Relaxed structures from a DFT study of P on C's site at the Si core of the basal 30° Shockley partial in SiC (P63mc)

They can include metastable forms and reference structures, such as a clean host or a free molecule. Learned potentials proposed many of the starting structures, and made any amorphous part.

The defect in the perfect supercell (C447PSi448, charge -1), relaxed in r2SCAN:
896
Lattice="18.6574 -20.1532 -1.5388 18.6574 20.1532 1.5388 0 0 12.3107" pbc="T T T"
C 17.748 -15.696 0.022
Si 15.967 -15.089 0.004
Si 21.34 -15.089 0.01
C 15.983 -13.21 0.001
C 21.328 -13.211 0.004
Si 14.206 -12.584 0.001
Si 19.548 -12.586 0.001
Si 24.881 -12.592 0
C 14.213 -10.694 0.002
C 19.548 -10.695 0.001
C 24.879 -10.698 0.001
Si 10.659 -10.075 0.002
Si 15.991 -10.071 0.001
Si 21.325 -10.071 0.002
Si 26.656 -10.075 0.001
C 10.661 -8.188 0
C 15.992 -8.185 0
C 21.324 -8.185 0
C 26.654 -8.188 0
Si 7.108 -7.56 0
Si 12.437 -7.555 0
Si 17.768 -7.553 0
Si 23.101 -7.554 0
Si 28.431 -7.558 0
C 7.109 -5.665 -0.001
C 12.438 -5.661 -0.001
C 17.768 -5.66 -0.001
C 23.099 -5.661 -0.001
C 28.428 -5.663 -0.001
Si 5.333 -5.045 -0.001
Si 10.661 -5.039 -0.001
Si 15.991 -5.037 -0.001
Si 21.322 -5.037 -0.001
Si 26.652 -5.039 -0.001
Si 31.981 -5.043 -0.001
C 5.335 -3.155 0
C 10.663 -3.151 0
C 26.652 -3.15 0.001
C 31.981 -3.154 0.001
C 15.992 -3.149 0
C 21.322 -3.149 0
Si 3.56 -2.529 0.001
Si 8.888 -2.519 0
Si 14.216 -2.518 0
Si 19.546 -2.518 0
Si 24.875 -2.518 0.001
Si 30.204 -2.519 0.001
C 35.507 -0.673 0.004
C 3.562 -0.63 0.003
C 8.89 -0.625 0.001
C 14.218 -0.624 0.001
C 19.547 -0.624 0.001
C 24.875 -0.624 0.002
C 30.206 -0.624 0.003
Si 5.345 -0.002 0.001
Si 10.667 -0.001 0.001
Si 15.994 -0.001 0.001
Si 21.323 -0.001 0.001
Si 26.651 -0.001 0.002
Si 31.983 0 0.003
Si 17.641 -17.548 0.212
Si 20.445 -17.629 1.548
C 15.089 -15.735 1.54
C 20.432 -15.731 1.533
C 13.321 -13.221 1.54
C 18.659 -13.209 1.544
C 23.992 -13.222 1.54
Si 16.877 -12.585 1.542
Si 22.217 -12.585 1.543
C 11.549 -10.699 1.541
C 16.881 -10.694 1.541
C 22.215 -10.694 1.542
Si 13.325 -10.072 1.541
Si 18.659 -10.07 1.541
Si 23.992 -10.072 1.541
C 7.996 -8.189 1.539
C 13.326 -8.185 1.54
C 18.657 -8.184 1.539
C 23.989 -8.185 1.539
C 29.319 -8.189 1.539
Si 9.773 -7.558 1.539
Si 15.103 -7.555 1.539
Si 20.435 -7.554 1.539
Si 25.766 -7.556 1.539
C 9.773 -5.663 1.537
C 15.103 -5.661 1.538
C 20.433 -5.66 1.537
C 25.764 -5.662 1.538
C 31.093 -5.666 1.538
Si 7.997 -5.04 1.538
Si 13.326 -5.037 1.538
Si 18.657 -5.036 1.538
Si 23.987 -5.037 1.538
Si 29.316 -5.04 1.538
C 7.999 -3.151 1.539
C 29.316 -3.151 1.54
C 13.328 -3.15 1.539
C 18.658 -3.149 1.539
C 23.987 -3.149 1.539
Si 6.223 -2.522 1.54
Si 11.551 -2.519 1.539
Si 16.881 -2.518 1.539
Si 22.21 -2.518 1.539
Si 27.539 -2.519 1.54
Si 32.865 -2.525 1.543
C 6.226 -0.627 1.542
C 11.554 -0.625 1.54
C 16.882 -0.625 1.54
C 22.211 -0.624 1.54
C 27.539 -0.625 1.541
C 32.867 -0.628 1.545
Si 2.68 -0.01 1.546
Si 8.002 0 1.54
Si 13.329 0 1.54
Si 18.658 0 1.54
Si 23.986 0 1.54
Si 29.314 0 1.542
Si 34.639 -0.009 1.55
C 8.007 1.888 1.54
C 13.331 1.888 1.539
C 18.658 1.887 1.539
C 23.985 1.888 1.54
C 29.31 1.888 1.541
Si 9.781 2.519 1.539
Si 15.106 2.518 1.538
Si 20.433 2.518 1.539
Si 25.76 2.519 1.54
Si 31.081 2.522 1.541
C 4.451 4.418 1.54
C 9.776 4.414 1.537
C 15.104 4.413 1.538
C 20.433 4.412 1.538
C 25.761 4.413 1.538
C 31.088 4.416 1.538
Si 8.001 5.038 1.537
Si 13.328 5.036 1.538
Si 18.657 5.035 1.538
Si 23.985 5.036 1.538
Si 29.311 5.039 1.538
C 7.999 6.927 1.538
C 13.328 6.925 1.539
C 18.657 6.923 1.539
C 23.986 6.925 1.539
C 29.315 6.928 1.54
Si 11.552 7.557 1.539
Si 16.881 7.554 1.539
Si 22.21 7.555 1.539
Si 27.538 7.558 1.54
C 16.881 9.448 1.54
C 22.212 9.449 1.54
C 11.551 9.451 1.54
C 27.541 9.452 1.541
Si 13.328 10.073 1.54
Si 18.658 10.07 1.54
Si 23.989 10.073 1.54
C 13.326 11.961 1.539
C 18.658 11.958 1.539
C 23.99 11.96 1.539
Si 15.102 12.589 1.539
Si 20.435 12.587 1.539
C 15.101 14.483 1.538
C 20.434 14.482 1.537
Si 18.656 15.097 1.537
C 18.657 16.993 1.539
Si 16.855 17.589 1.54
Si 18.661 19.871 1.543
C 18.661 -18.267 1.587
Si 18.658 -15.088 1.554
C 0.909 -0.675 1.57
C 2.717 1.886 1.567
C 34.598 1.887 1.564
Si 4.486 2.523 1.556
Si 17.761 -17.629 3.107
C 17.764 -15.733 3.079
Si 15.984 -15.11 3.078
Si 21.326 -15.11 3.077
C 15.989 -13.222 3.078
C 21.325 -13.221 3.077
Si 14.211 -12.59 3.079
Si 19.55 -12.582 3.081
Si 24.882 -12.591 3.078
C 14.215 -10.697 3.079
C 19.549 -10.692 3.08
C 24.88 -10.698 3.079
Si 10.66 -10.075 3.079
Si 15.991 -10.071 3.08
Si 21.326 -10.069 3.08
Si 26.657 -10.075 3.079
C 10.661 -8.188 3.078
C 15.992 -8.185 3.078
C 21.324 -8.183 3.078
C 26.654 -8.188 3.078
Si 7.108 -7.56 3.078
Si 12.437 -7.555 3.078
Si 17.768 -7.553 3.077
Si 23.101 -7.554 3.078
Si 28.431 -7.558 3.078
C 7.108 -5.665 3.077
C 12.438 -5.661 3.077
C 17.768 -5.66 3.076
C 23.099 -5.66 3.076
C 28.429 -5.663 3.077
Si 5.332 -5.044 3.077
Si 10.661 -5.039 3.077
Si 15.991 -5.037 3.076
Si 21.322 -5.037 3.076
Si 26.652 -5.039 3.077
Si 31.98 -5.044 3.078
C 5.335 -3.155 3.078
C 10.663 -3.151 3.077
C 26.652 -3.15 3.078
C 31.98 -3.154 3.08
C 15.992 -3.149 3.078
C 21.322 -3.149 3.078
Si 3.561 -2.525 3.082
Si 8.888 -2.519 3.078
Si 14.216 -2.518 3.078
Si 19.546 -2.518 3.078
Si 24.875 -2.518 3.078
Si 30.203 -2.52 3.08
C 3.565 -0.629 3.083
C 8.89 -0.625 3.08
C 14.218 -0.624 3.079
C 19.546 -0.624 3.079
C 24.875 -0.624 3.08
C 30.203 -0.626 3.082
C 35.539 -0.629 3.083
Si 5.344 -0.004 3.083
Si 10.667 -0.001 3.079
Si 15.995 -0.001 3.078
Si 21.323 -0.001 3.079
Si 26.652 0 3.08
Si 31.976 -0.003 3.084
C 5.355 1.886 3.089
C 10.668 1.887 3.078
C 15.994 1.887 3.078
C 21.321 1.888 3.078
C 26.647 1.888 3.079
C 31.958 1.888 3.088
Si 7.127 2.518 3.083
Si 12.444 2.517 3.077
Si 17.77 2.517 3.078
Si 23.098 2.517 3.078
Si 28.423 2.517 3.079
Si 33.722 2.521 3.1
C 7.113 4.414 3.077
C 12.44 4.413 3.076
C 17.768 4.412 3.076
C 23.096 4.412 3.077
C 28.424 4.414 3.077
Si 5.34 5.043 3.079
Si 10.664 5.037 3.076
Si 15.992 5.036 3.077
Si 21.321 5.036 3.077
Si 26.648 5.037 3.077
Si 31.97 5.043 3.079
C 10.663 6.926 3.077
C 15.992 6.924 3.078
C 21.322 6.924 3.078
C 26.651 6.926 3.078
Si 8.887 7.558 3.077
Si 14.216 7.555 3.078
Si 19.545 7.554 3.078
Si 24.874 7.556 3.078
Si 30.201 7.561 3.079
C 14.216 9.449 3.079
C 19.547 9.448 3.079
C 24.877 9.45 3.08
C 8.887 9.452 3.079
Si 10.663 10.075 3.079
Si 15.993 10.072 3.079
Si 21.323 10.071 3.079
Si 26.653 10.075 3.079
C 15.992 11.96 3.079
C 21.324 11.96 3.078
Si 12.438 12.592 3.078
Si 17.768 12.586 3.078
Si 23.102 12.589 3.078
C 17.767 14.481 3.077
C 23.103 14.482 3.076
Si 15.987 15.099 3.081
Si 21.328 15.099 3.077
C 15.984 16.986 3.086
C 21.334 16.985 3.08
Si 19.559 17.588 3.1
C 18.662 -18.268 4.617
Si 20.443 -17.633 4.615
C 15.094 -15.739 4.614
C 20.432 -15.736 4.613
Si 18.657 -15.105 4.614
C 13.323 -13.224 4.617
C 18.659 -13.217 4.616
C 23.992 -13.224 4.615
Si 16.879 -12.589 4.617
Si 22.216 -12.59 4.616
C 11.549 -10.7 4.618
C 16.882 -10.696 4.618
C 22.214 -10.697 4.618
Si 13.326 -10.074 4.618
Si 18.659 -10.069 4.618
Si 23.992 -10.073 4.617
C 7.996 -8.189 4.617
C 13.326 -8.186 4.617
C 18.657 -8.183 4.617
C 23.989 -8.185 4.617
C 29.319 -8.189 4.617
Si 9.773 -7.558 4.617
Si 15.103 -7.555 4.617
Si 20.435 -7.553 4.616
Si 25.766 -7.557 4.616
C 9.773 -5.663 4.615
C 15.103 -5.661 4.615
C 20.433 -5.66 4.615
C 25.763 -5.662 4.615
C 31.093 -5.665 4.616
Si 7.997 -5.04 4.615
Si 13.326 -5.037 4.615
Si 18.657 -5.036 4.615
Si 23.987 -5.037 4.615
Si 29.316 -5.04 4.616
C 7.999 -3.152 4.617
C 29.316 -3.151 4.618
C 13.328 -3.15 4.616
C 18.657 -3.149 4.617
C 23.987 -3.149 4.617
Si 6.224 -2.522 4.618
Si 11.552 -2.519 4.616
Si 16.881 -2.518 4.617
Si 22.21 -2.518 4.617
Si 27.539 -2.519 4.618
Si 32.869 -2.521 4.618
C 0.893 -0.631 4.623
C 6.227 -0.628 4.62
C 11.554 -0.625 4.617
C 16.882 -0.624 4.617
C 22.21 -0.625 4.618
C 27.538 -0.626 4.62
C 32.87 -0.626 4.62
Si 2.669 0 4.618
Si 8.003 -0.001 4.62
Si 13.33 0 4.617
Si 18.658 0 4.618
Si 23.986 0 4.618
Si 29.312 0 4.62
Si 34.643 0 4.625
C 2.674 1.89 4.618
C 8.009 1.887 4.619
C 13.331 1.888 4.616
C 18.658 1.888 4.617
C 23.984 1.888 4.617
C 29.305 1.888 4.62
C 34.641 1.89 4.622
Si 4.451 2.521 4.62
Si 9.782 2.519 4.617
Si 15.106 2.518 4.616
Si 20.433 2.518 4.617
Si 25.758 2.519 4.617
Si 31.075 2.521 4.623
C 4.444 4.416 4.613
C 9.777 4.414 4.615
C 15.105 4.412 4.615
C 20.433 4.412 4.616
C 25.76 4.413 4.615
C 31.085 4.416 4.616
Si 8.002 5.039 4.615
Si 13.329 5.036 4.615
Si 18.657 5.035 4.616
Si 23.984 5.036 4.616
Si 29.309 5.039 4.617
C 7.999 6.927 4.616
C 13.328 6.925 4.616
C 18.657 6.924 4.617
C 23.986 6.925 4.617
C 29.314 6.928 4.617
Si 11.552 7.557 4.616
Si 16.881 7.555 4.617
Si 22.21 7.555 4.617
Si 27.538 7.558 4.617
C 16.881 9.448 4.618
C 22.212 9.449 4.618
C 11.551 9.451 4.618
C 27.541 9.452 4.619
Si 13.328 10.073 4.618
Si 18.659 10.071 4.618
Si 23.988 10.073 4.618
C 13.326 11.961 4.617
C 18.658 11.959 4.617
C 23.989 11.961 4.617
Si 15.102 12.589 4.618
Si 20.435 12.588 4.617
C 15.099 14.482 4.618
C 20.434 14.483 4.616
Si 18.654 15.098 4.62
C 18.654 16.984 4.626
Si 16.879 17.624 4.62
Si 18.66 20.142 4.629
Si 17.761 -17.63 6.126
C 17.764 -15.733 6.146
Si 15.983 -15.11 6.15
Si 21.326 -15.11 6.149
C 15.989 -13.222 6.155
C 21.325 -13.221 6.154
Si 14.211 -12.591 6.155
Si 19.55 -12.582 6.152
Si 24.882 -12.591 6.154
C 14.215 -10.697 6.157
C 19.549 -10.692 6.156
C 24.88 -10.698 6.156
Si 10.66 -10.075 6.157
Si 15.991 -10.071 6.156
Si 21.326 -10.069 6.156
Si 26.656 -10.075 6.156
C 10.661 -8.188 6.156
C 15.992 -8.185 6.155
C 21.324 -8.183 6.155
C 26.654 -8.188 6.156
Si 7.108 -7.559 6.156
Si 12.437 -7.555 6.155
Si 17.768 -7.553 6.156
Si 23.101 -7.554 6.155
Si 28.43 -7.558 6.155
C 7.107 -5.664 6.154
C 12.438 -5.661 6.154
C 17.768 -5.66 6.154
C 23.099 -5.66 6.154
C 28.428 -5.663 6.154
Si 5.331 -5.042 6.154
Si 10.662 -5.039 6.154
Si 15.991 -5.037 6.154
Si 21.322 -5.037 6.154
Si 26.651 -5.039 6.154
Si 31.981 -5.042 6.155
C 5.333 -3.153 6.155
C 10.664 -3.151 6.155
C 26.651 -3.151 6.156
C 31.981 -3.152 6.156
C 15.992 -3.149 6.155
C 21.322 -3.149 6.156
Si 3.558 -2.521 6.156
Si 8.889 -2.52 6.155
Si 14.216 -2.518 6.155
Si 19.546 -2.518 6.156
Si 24.875 -2.518 6.156
Si 30.204 -2.519 6.157
C 3.56 -0.625 6.158
C 8.892 -0.626 6.157
C 14.218 -0.624 6.156
C 19.546 -0.624 6.157
C 24.874 -0.624 6.157
C 30.205 -0.624 6.159
C 35.541 -0.626 6.159
Si 0.004 -0.006 6.159
Si 5.339 -0.002 6.157
Si 10.668 -0.001 6.156
Si 15.995 -0.001 6.156
Si 21.323 -0.001 6.157
Si 26.65 -0.001 6.158
Si 31.981 0 6.158
C 5.34 1.887 6.155
C 10.67 1.887 6.155
C 15.994 1.887 6.155
C 21.321 1.888 6.156
C 26.645 1.888 6.157
C 31.971 1.89 6.157
Si 7.118 2.517 6.154
Si 12.445 2.518 6.155
Si 17.77 2.517 6.155
Si 23.097 2.517 6.156
Si 28.419 2.518 6.157
Si 33.748 2.515 6.157
C 7.11 4.413 6.152
C 12.441 4.413 6.154
C 17.768 4.412 6.154
C 23.097 4.412 6.155
C 28.422 4.414 6.154
Si 5.335 5.04 6.152
Si 10.665 5.038 6.154
Si 15.992 5.036 6.154
Si 21.321 5.036 6.155
Si 26.647 5.038 6.155
Si 31.974 5.04 6.154
C 10.664 6.926 6.155
C 15.992 6.924 6.155
C 21.322 6.924 6.156
C 26.65 6.926 6.156
Si 8.888 7.559 6.155
Si 14.216 7.555 6.155
Si 19.545 7.554 6.156
Si 24.874 7.556 6.156
Si 30.203 7.559 6.156
C 14.216 9.449 6.157
C 19.547 9.448 6.157
C 8.887 9.453 6.157
C 24.877 9.45 6.157
Si 10.664 10.076 6.156
Si 15.993 10.071 6.157
Si 21.324 10.072 6.157
Si 26.653 10.076 6.157
C 15.991 11.959 6.157
C 21.324 11.96 6.156
Si 12.438 12.593 6.156
Si 17.768 12.587 6.156
Si 23.1 12.591 6.156
C 17.765 14.48 6.156
C 23.1 14.486 6.154
Si 15.989 15.108 6.155
Si 21.323 15.109 6.155
C 15.99 16.999 6.157
C 21.325 16.998 6.156
Si 19.548 17.626 6.16
C 18.662 -18.267 7.647
Si 20.445 -17.628 7.685
C 15.089 -15.735 7.687
C 20.432 -15.731 7.692
Si 18.659 -15.087 7.673
C 13.321 -13.221 7.694
C 18.659 -13.209 7.689
C 23.992 -13.222 7.692
Si 16.877 -12.585 7.691
Si 22.217 -12.585 7.689
C 11.549 -10.699 7.696
C 16.881 -10.694 7.695
C 22.215 -10.694 7.694
Si 13.325 -10.072 7.695
Si 18.659 -10.07 7.695
Si 23.992 -10.072 7.695
C 7.996 -8.189 7.694
C 13.326 -8.185 7.694
C 18.657 -8.184 7.695
C 23.989 -8.185 7.694
C 29.319 -8.189 7.694
Si 9.773 -7.558 7.694
Si 15.103 -7.555 7.694
Si 20.435 -7.554 7.694
Si 25.766 -7.556 7.694
C 9.773 -5.663 7.692
C 15.103 -5.661 7.693
C 20.433 -5.66 7.693
C 25.764 -5.662 7.693
C 31.092 -5.666 7.692
Si 7.997 -5.04 7.693
Si 13.326 -5.037 7.693
Si 18.657 -5.036 7.693
Si 23.987 -5.037 7.693
Si 29.316 -5.04 7.693
C 7.999 -3.152 7.694
C 29.316 -3.151 7.694
C 13.328 -3.15 7.694
C 18.658 -3.149 7.694
C 23.987 -3.149 7.695
Si 6.224 -2.522 7.693
Si 11.552 -2.519 7.694
Si 16.881 -2.518 7.694
Si 22.21 -2.518 7.695
Si 27.539 -2.519 7.695
Si 32.869 -2.521 7.695
C 0.893 -0.631 7.695
C 6.227 -0.628 7.694
C 11.554 -0.625 7.695
C 16.882 -0.625 7.695
C 22.21 -0.625 7.696
C 27.538 -0.626 7.696
C 32.87 -0.626 7.698
Si 2.669 0 7.698
Si 8.003 -0.001 7.694
Si 13.33 0 7.695
Si 18.658 0 7.695
Si 23.986 0 7.696
Si 29.312 0 7.696
Si 34.644 0 7.693
C 2.674 1.89 7.692
C 8.009 1.887 7.69
C 13.332 1.888 7.694
C 18.658 1.887 7.695
C 23.984 1.888 7.696
C 29.305 1.888 7.694
C 34.642 1.89 7.691
Si 4.451 2.522 7.688
Si 9.782 2.519 7.692
Si 15.106 2.518 7.694
Si 20.433 2.518 7.695
Si 25.758 2.519 7.696
Si 31.075 2.521 7.69
C 4.444 4.417 7.691
C 9.777 4.414 7.691
C 15.105 4.413 7.693
C 20.433 4.412 7.693
C 25.76 4.413 7.694
C 31.085 4.416 7.691
Si 8.001 5.039 7.69
Si 13.329 5.036 7.693
Si 18.657 5.035 7.693
Si 23.984 5.036 7.694
Si 29.309 5.039 7.692
C 7.999 6.927 7.693
C 13.328 6.925 7.694
C 18.657 6.923 7.694
C 23.986 6.925 7.695
C 29.314 6.928 7.694
Si 11.552 7.557 7.694
Si 16.881 7.554 7.694
Si 22.21 7.555 7.695
Si 27.538 7.558 7.695
C 16.882 9.448 7.696
C 22.212 9.449 7.696
C 11.552 9.451 7.696
C 27.541 9.452 7.696
Si 13.328 10.074 7.696
Si 18.658 10.071 7.696
Si 23.988 10.074 7.695
C 13.327 11.962 7.695
C 18.658 11.958 7.695
C 23.989 11.962 7.694
Si 15.103 12.591 7.694
Si 20.435 12.59 7.694
C 15.1 14.486 7.693
C 20.433 14.485 7.693
Si 18.655 15.105 7.693
C 18.656 16.995 7.694
Si 16.88 17.631 7.696
Si 17.641 -17.547 9.02
C 17.748 -15.695 9.203
Si 15.967 -15.088 9.224
Si 21.339 -15.089 9.216
C 15.983 -13.21 9.232
C 21.328 -13.211 9.227
Si 14.206 -12.584 9.233
Si 19.548 -12.586 9.231
Si 24.881 -12.591 9.232
C 14.213 -10.694 9.235
C 19.547 -10.695 9.235
C 24.879 -10.698 9.234
Si 10.66 -10.075 9.234
Si 15.991 -10.071 9.235
Si 21.325 -10.071 9.233
Si 26.656 -10.075 9.234
C 10.661 -8.188 9.233
C 15.992 -8.185 9.233
C 21.323 -8.185 9.233
C 26.654 -8.188 9.233
Si 7.108 -7.56 9.233
Si 12.437 -7.555 9.233
Si 17.769 -7.553 9.233
Si 23.1 -7.555 9.233
Si 28.43 -7.558 9.233
C 7.108 -5.665 9.231
C 12.438 -5.661 9.232
C 17.768 -5.66 9.232
C 23.098 -5.661 9.232
C 28.428 -5.663 9.232
Si 5.332 -5.044 9.231
Si 10.661 -5.039 9.232
Si 15.991 -5.037 9.232
Si 21.322 -5.037 9.232
Si 26.652 -5.039 9.232
Si 31.98 -5.044 9.231
C 5.335 -3.155 9.232
C 10.663 -3.151 9.233
C 26.652 -3.15 9.234
C 31.98 -3.154 9.232
C 15.993 -3.149 9.233
C 21.322 -3.149 9.233
Si 3.561 -2.525 9.23
Si 8.888 -2.519 9.233
Si 14.216 -2.518 9.233
Si 19.546 -2.518 9.233
Si 24.875 -2.518 9.234
Si 30.203 -2.52 9.233
C 3.565 -0.629 9.233
C 8.89 -0.625 9.234
C 14.218 -0.624 9.234
C 19.546 -0.624 9.234
C 24.875 -0.624 9.235
C 30.203 -0.626 9.235
C 35.54 -0.628 9.236
Si 5.344 -0.004 9.231
Si 10.667 -0.001 9.233
Si 15.995 -0.001 9.234
Si 21.323 -0.001 9.234
Si 26.652 0 9.235
Si 31.976 -0.003 9.233
C 5.356 1.886 9.22
C 10.668 1.888 9.232
C 15.994 1.887 9.233
C 21.321 1.887 9.234
C 26.647 1.888 9.235
C 31.958 1.888 9.226
Si 7.127 2.518 9.226
Si 12.444 2.517 9.232
Si 17.77 2.517 9.233
Si 23.098 2.517 9.234
Si 28.423 2.517 9.234
Si 33.722 2.521 9.212
C 7.113 4.415 9.229
C 12.44 4.413 9.231
C 17.768 4.412 9.232
C 23.096 4.412 9.232
C 28.424 4.414 9.232
Si 5.339 5.043 9.226
Si 10.664 5.037 9.231
Si 15.992 5.036 9.232
Si 21.321 5.036 9.232
Si 26.648 5.037 9.232
Si 31.97 5.044 9.229
C 10.664 6.926 9.232
C 15.993 6.924 9.233
C 21.322 6.924 9.233
C 26.651 6.926 9.233
Si 8.887 7.558 9.232
Si 14.216 7.555 9.233
Si 19.545 7.554 9.233
Si 24.874 7.556 9.233
Si 30.201 7.561 9.233
C 14.216 9.449 9.235
C 19.547 9.448 9.234
C 8.887 9.452 9.234
C 24.877 9.45 9.234
Si 10.663 10.076 9.234
Si 15.993 10.071 9.234
Si 21.323 10.072 9.234
Si 26.653 10.076 9.234
C 15.992 11.959 9.233
C 21.323 11.96 9.233
Si 12.437 12.593 9.233
Si 17.768 12.587 9.232
Si 23.1 12.591 9.233
C 17.765 14.481 9.229
C 23.099 14.486 9.231
Si 15.989 15.108 9.231
Si 21.323 15.108 9.231
C 15.99 16.999 9.233
C 21.325 16.998 9.232
Si 19.548 17.626 9.23
C 0.909 -0.675 10.748
C 2.717 1.886 10.743
C 34.598 1.887 10.75
P 18.659 -18.282 10.772
Si 20.686 -17.551 10.771
C 15.098 -15.73 10.769
C 20.464 -15.697 10.768
Si 18.655 -15.116 10.769
C 13.322 -13.222 10.772
C 18.657 -13.227 10.772
C 23.991 -13.223 10.771
Si 16.877 -12.587 10.772
Si 22.217 -12.586 10.771
C 11.548 -10.699 10.774
C 16.882 -10.696 10.774
C 22.214 -10.695 10.773
Si 13.324 -10.071 10.773
Si 18.659 -10.07 10.773
Si 23.992 -10.073 10.773
C 7.996 -8.189 10.772
C 13.325 -8.184 10.772
C 18.657 -8.184 10.772
C 23.989 -8.186 10.772
C 29.319 -8.189 10.772
Si 9.773 -7.557 10.772
Si 15.103 -7.555 10.772
Si 20.435 -7.554 10.772
Si 25.766 -7.557 10.772
C 9.773 -5.663 10.77
C 15.103 -5.661 10.77
C 20.433 -5.66 10.77
C 25.764 -5.662 10.771
C 31.093 -5.666 10.77
Si 7.997 -5.04 10.77
Si 13.326 -5.037 10.771
Si 18.657 -5.037 10.771
Si 23.987 -5.037 10.771
Si 29.317 -5.04 10.771
C 7.999 -3.151 10.772
C 29.317 -3.151 10.773
C 13.328 -3.15 10.772
C 18.658 -3.149 10.772
C 23.987 -3.15 10.772
Si 6.223 -2.522 10.771
Si 11.552 -2.519 10.772
Si 16.881 -2.518 10.772
Si 22.21 -2.518 10.772
Si 27.539 -2.519 10.773
Si 32.865 -2.525 10.771
C 6.226 -0.627 10.772
C 11.554 -0.625 10.773
C 16.882 -0.625 10.773
C 22.21 -0.625 10.773
C 27.539 -0.625 10.775
C 32.867 -0.629 10.772
Si 2.681 -0.01 10.77
Si 8.003 0 10.773
Si 13.329 0 10.773
Si 18.658 0 10.773
Si 23.986 0 10.774
Si 29.314 0 10.774
Si 34.638 -0.009 10.768
C 8.007 1.889 10.769
C 13.331 1.888 10.772
C 18.658 1.888 10.772
C 23.985 1.888 10.773
C 29.31 1.888 10.774
Si 4.486 2.522 10.753
Si 9.781 2.519 10.77
Si 15.106 2.518 10.772
Si 20.433 2.518 10.772
Si 25.76 2.519 10.773
Si 31.081 2.521 10.772
C 4.451 4.418 10.764
C 9.777 4.414 10.769
C 15.104 4.412 10.77
C 20.433 4.412 10.771
C 25.761 4.413 10.771
C 31.088 4.416 10.77
Si 8.001 5.039 10.769
Si 13.328 5.036 10.77
Si 18.657 5.035 10.771
Si 23.985 5.036 10.771
Si 29.311 5.039 10.771
C 7.999 6.927 10.771
C 13.328 6.925 10.771
C 18.657 6.924 10.772
C 23.986 6.925 10.772
C 29.315 6.928 10.772
Si 11.552 7.557 10.772
Si 16.881 7.555 10.772
Si 22.21 7.555 10.772
Si 27.538 7.558 10.772
C 16.881 9.448 10.773
C 22.212 9.449 10.773
C 11.551 9.451 10.773
C 27.541 9.452 10.774
Si 13.327 10.073 10.773
Si 18.659 10.071 10.773
Si 23.988 10.073 10.773
C 13.326 11.961 10.772
C 18.658 11.959 10.772
C 23.989 11.961 10.771
Si 15.102 12.589 10.771
Si 20.435 12.588 10.771
C 15.099 14.482 10.768
C 20.434 14.483 10.77
Si 18.654 15.098 10.766
C 18.654 16.984 10.764
Si 16.879 17.625 10.771
Si 18.66 20.142 10.764
C 5.348 1.888 12.31
C 10.668 1.888 12.31
C 15.994 1.887 12.311
C 21.321 1.888 12.311
C 26.648 1.888 12.312
C 31.974 1.891 12.313
Si 7.125 2.516 12.31
Si 12.444 2.518 12.31
Si 17.77 2.517 12.311
Si 23.098 2.517 12.311
Si 28.424 2.518 12.312
Si 33.744 2.526 12.312
C 7.113 4.413 12.308
C 12.44 4.413 12.309
C 17.768 4.412 12.31
C 23.097 4.412 12.31
C 28.424 4.414 12.31
Si 5.339 5.042 12.308
Si 10.664 5.037 12.309
Si 15.992 5.036 12.31
Si 21.321 5.036 12.31
Si 26.648 5.037 12.31
Si 31.973 5.043 12.309
C 10.663 6.926 12.31
C 15.992 6.924 12.311
C 21.322 6.924 12.311
C 26.651 6.926 12.311
Si 8.887 7.558 12.31
Si 14.216 7.555 12.311
Si 19.545 7.554 12.311
Si 24.874 7.556 12.311
Si 30.201 7.56 12.311
C 14.216 9.449 12.312
C 19.547 9.448 12.312
C 24.877 9.45 12.312
C 8.887 9.452 12.312
Si 10.663 10.075 12.312
Si 15.992 10.071 12.312
Si 21.324 10.071 12.312
Si 26.653 10.075 12.312
C 15.991 11.96 12.311
C 21.324 11.96 12.311
Si 12.438 12.593 12.311
Si 17.768 12.586 12.31
Si 23.102 12.588 12.311
C 17.766 14.481 12.308
C 23.103 14.482 12.309
Si 15.987 15.099 12.306
Si 21.328 15.099 12.309
C 15.984 16.986 12.304
C 21.334 16.985 12.309
Si 19.559 17.588 12.29
